{"compound": "cesium sodium manganese hydride Cs₂NaMnH₆", "space_group": "P3̄m1, no. 164", "system": "spin spiral with a rotation angle of 120°", "method": "WC", "remark": "doubtful: the gap is so narrow that the bands may be crossed or inverted", "theoretical VBM–CBM gap [eV]": 0.1}